the product complex (PC) for the silylation Al(CH₃)₃(g) + Si₂Cl₆(g) → Al(SiCl₃)(CH₃)₂(g) + SiCl₃CH₃(g) (singlet) was studied in ωB97X-D3(BJ), where its Si-C distance (bond that the reaction forms) equals 1.83 Å and its Si-C Mayer bond order (bond that the reaction forms) equals 1.20.
Within rev-vdW-DF2, an ordered monolayer of the carboxylic acid C13H26O2 (R-COOH → RCOO* + H*, R = dodecyl, H* on a surface anion) on adsorbate-free β-phase Ga₂O₃(010) (2.91 molecules per nm², 2 per cell) is found to have a number of gauche bonds in the tails of 0 per cell, a mean number of bonds to the surface of 2 per molecule and a mean bond length from the molecule's O to the surface's Ga of 2.02 Å.
Within rev-vdW-DF2, O migration in bulk Ru (remark: the same calculation in r2SCAN missed its lab check) is found to have a migration barrier of the interstitial O of 1.01 eV.
Within TASK, a single aluminum vacancy near the interface of fully strained Al₀.₂₅Ga₀.₇₅N on (0001)-oriented GaN (1.0 Å into the Al0.25Ga0.75N from interface 2, the N face, (000-1), of GaN against Al0.25Ga0.75N, at a site bonded to 4 N) (remark: one site in one model; the defect moves or rebonds away from this site; a broken-symmetry spin state; the same calculation in HSE06 missed its lab check) is found to have an effective correlation energy U (charge +2) of -0.99 eV and an effective correlation energy U (charge +1) of 0.36 eV.
MgZnO₂ in space group Pmc2₁ doped to 1.3×10²¹ cm⁻³ with H on the O sublattice (3.12% of sites) (ordered alloy, periodic array of neutral dopants, site beside 2 Mg and 2 Zn, at the undoped r2SCAN lattice, site symmetry m, no spin-orbit coupling) was studied in LAK on r2SCAN geometries (remark: the same calculation in HSE06 missed its lab check; another form is close in energy, and other methods may prefer it), where its calculated change in the band gap (undoped host with as many electrons in jellium) equals -0.011 eV, its rise of the absorption edge (undoped host with as many electrons in jellium) equals 1.085 eV, its optical effective mass (undoped host with as many electrons in jellium) equals 0.504 m_e and its unscreened plasma energy (undoped host with as many electrons in jellium) equals 1.90 eV.
Within ωB97X-D3(BJ), the gas-phase reaction Mo(N(CH3)2)4 + cyclo[NHSiH2NHSiH2] → Mo(NHSiH2NHSiH2N(CH3)2)(N(CH3)2)3 (second reactant: a molecular model of a silazane ring of two Si; surface modeled: silicon nitride) is found to have a Mo-N distance (broken bond, in the product) of 4.68 Å, a Mo-N Mayer bond order (broken bond, in the product) of 0.00, a Mo-N distance (new bond in the product) of 1.97 Å, a Mo-N Mayer bond order (new bond in the product) of 0.88, a Si-N distance (new bond in the product) of 1.72 Å and a Si-N Mayer bond order (new bond in the product) of 1.07.
An ordered monolayer of the sulfonic acid C6H6O3S (R-SO3H → RSO3* + ½ H2, R = phenyl) on clean iridium (111) surface (4.49 molecules per nm², 2 per cell) was studied in rev-vdW-DF2 (remark: not checked against measurements), where its work function of the uncoated surface equals 5.79 eV.
Zn₀.₆₇Mg₀.₃₃O:Sc with compensating cation vacancies, layered hexagonal with the layers fixed flat, cation-site fractions 4.17% Sc and 2.08% vacant (stress-free, one quasi-random Zn29Mg16Sc2O48 cell) was studied in DFT-LDA (remark: not checked against measurements), where its lattice constant a equals 3.417 Å and its lattice constant c equals 4.293 Å.
Within HSE06 on r2SCAN geometries, an O atom (bonded to 1 In and 2 Zn; to 1 In and 3 Zn without the defect; 2.85 Å from the defect) at an O vacancy holding one H (charge -1; as H on metal; the missing O was bonded to 1 In and 3 Zn; nearest metals Zn at 1.6 Å, Zn at 1.9 Å, In at 2.1 Å, Zn at 2.5 Å and Zn at 3.1 Å) in amorphous In-Zn oxide (In:Zn = 1:5) (remark: such values missed their lab check; a learned potential made the glass; it may ionize in a larger cell; metals trap two of the electrons, and in HSE06 such forms are almost never as stable as charge +1) is found to have a quadrupole coupling C_Q of ¹⁷O of 4.50 MHz.
Within DFT (PBEsol), Pca2₁ HfO₂ with Y on 6.25% and P on 6.25% of the cation sites (stress-free, one quasi-random Hf28Y2P2O64 cell, uniform polarization reversal through the tetragonal structure) (remark: not checked against measurements; the tetragonal structure is distorted) is found to have a switching barrier of 32.2 meV per formula unit, an energy of the reversed state relative to the start, with the dopants left in place of -14.9 meV per formula unit and a spontaneous polarization (half the charge switched along c) of 39.8 μC/cm².
Gallium incorporated on the titanium sublattice paired with gallium incorporated on the titanium sublattice in rutile (TiO₂) (charge -1, spin 1/2, about C2 symmetry, nucleus: O with 3 Ti at 1.94 to 2.00 Å, 2.74 Å from the atom with the most spin, mean of 4 alike) was studied in DD-PBE0 on HSE06 geometries (remark: this charge is never the stable one), where its isotropic ¹⁷O hyperfine coupling a equals -2.88 MHz, its axial ¹⁷O hyperfine coupling b (A∥ = a + 2b) equals -4.56 MHz, its quadrupole coupling eQVzz/h of ¹⁷O equals 1.60 MHz and its net spin on the atom (in its Voronoi cell) equals 0.025 electrons.
The band of the N-H stretch of weakly hydrogen-bonded NH bonded to Al and Hf (one mode per cell) at the reacting site before the step N-H* + N-Hf(NH2)3* → (N)2Hf(NH2)2* + NH3 (earlier: HfCl4 binds at N-H and loses Cl as HCl, then NH3 replaces the grafted group's Cl with NH2, releasing HCl (three times)) on AlN(10-10) with all Al on-top sites singly occupied by NH₂ and all N on-top sites by H (0.9 nm² cell) was studied in r2SCAN+rVV10 (remark: rough for a hydrogen-bonded group), where its anharmonic wavenumber (Morse estimate) equals 3260 cm-1.